Calculated properties

SrCa2F6 in P-3m1, No. 164 | r²SCAN | softest optical mode frequency at q = 0 (negative if unstable): 97.70 1/cm
Ga2TeSe in P-6m2, No. 187 | PBE+D3(BJ) | softest optical mode frequency at q = 0 (negative if unstable): 18.34 1/cm
NaLi2F3 in P2/m | PET-MAD-S 1.6 (machine-learned potential) | softest optical mode frequency at q = 0 (negative if unstable): -49.28 1/cm
Ba2ZnN2 in I4/mmm | MACE-MPA-0 (machine-learned potential) | softest optical mode frequency at q = 0 (negative if unstable): 69.51 1/cm
In2AlSbAs2 in Imm2, No. 44 | PET-OMat-S (machine-learned potential) | softest optical mode frequency at q = 0 (negative if unstable): 53.24 1/cm
Ga2AlSbAs2 in P3m1, No. 156, uniaxial strain ∥ [11-20]: -2% | GGA-PBE | softest optical mode frequency at q = 0 (negative if unstable): 47.39 1/cm
Ni2AgGe in Fm-3m, No. 225 | MACE-MPA-0 (machine-learned potential) | softest optical mode frequency at q = 0 (negative if unstable): 139.3 1/cm
Sn2FeTaO6 in P4/mmm, No. 123 | PET-OMat-S (machine-learned potential) | softest optical mode frequency at q = 0 (negative if unstable): -164.8 1/cm
arsenic(III) selenide in R-3m, No. 166 | PBE+D3 | softest optical mode frequency at q = 0 (negative if unstable): 65.25 1/cm
B20 CoSi in P213, -1.5% biaxial strain in the (001) plane | GFN1-xTB (tight binding) | softest optical mode frequency at q = 0 (negative if unstable): 163.8 1/cm
zirconium(IV) sulfide, two-dimensional crystal | WC | softest optical mode frequency at q = 0 (negative if unstable): 156.9 1/cm
SbNbS4 in Cmmm, No. 65 | PET-OMAD-S (machine-learned potential) | softest optical mode frequency at q = 0 (negative if unstable): -124.4 1/cm
CaBe2As2 in P-3m1, No. 164, uniaxial ε_[0001] = +2%, ε_⊥ = 0 | GGA-PBEsol | softest optical mode frequency at q = 0 (negative if unstable): 81.91 1/cm
Sn2C3Si3 in R3m, No. 160 | PET-OMat-S (machine-learned potential) | softest optical mode frequency at q = 0 (negative if unstable): -298.2 1/cm
LiCu4PBi2 in P4/mmm | PET-MAD-S 1.6 (machine-learned potential) | softest optical mode frequency at q = 0 (negative if unstable): -129.8 1/cm
Ca3PSb in Pmm2, No. 25, biaxial ε_∥ = -1.5%, (010) plane | GGA-PBE | softest optical mode frequency at q = 0 (negative if unstable): 59.57 1/cm
indium(III) fluoride in Pm-3m, No. 221, fixed ScF3 cell | vdW-DF2 | softest optical mode frequency at q = 0 (negative if unstable): 22.80 1/cm
platinum(IV) sulfide in P-3m1, No. 164, uniaxial strain ∥ [11-20]: -0.5% | PBE+D3(BJ) | softest optical mode frequency at q = 0 (negative if unstable): 293.9 1/cm
o-hafnium dioxide in Pca21, No. 29 | DFT-LDA | softest optical mode frequency at q = 0 (negative if unstable): 127.8 1/cm | ε_∞ (isotropic average): 5.093 | directionally averaged long-wavelength refractive index: 2.257 [experiment: HfO2 (phase not stated): electronic permittivity 4 (from refractive index squared), refractive index 1.95 (infrared)]
CrBi2SnO6 in R3, No. 146 | SevenNet-0 (machine-learned potential) | softest optical mode frequency at q = 0 (negative if unstable): 68.81 1/cm
rhenium in P63/mmc, No. 194, uniaxial strain ∥ [0001]: +3% | EAM (force field) | softest optical mode frequency at q = 0 (negative if unstable): 84.40 1/cm
LaGa2 in P6/mmm | MACE-MPA-0 (machine-learned potential) | softest optical mode frequency at q = 0 (negative if unstable): 40.80 1/cm
Al2SbAs in P3m1, No. 156, fixed Ga2SbAs cell | GGA-PBE | softest optical mode frequency at q = 0 (negative if unstable): 57.06 1/cm
HgGe2Br6 in P-3m1, No. 164 | rVV10 | softest optical mode frequency at q = 0 (negative if unstable): 16.64 1/cm